Calculated properties

## MgAl2GeN4 (I-4)
PBEsol results
elastic tensor component C33: 257.4 GPa
elastic tensor component C44: 150.1 GPa
Poisson's ratio (Hill): 0.264
longitudinal wave velocity of the polycrystalline aggregate: 9.021 km s⁻¹
aggregate shear-wave velocity V_S: 5.109 km s⁻¹
Debye temperature from elastic constants: 759.1 K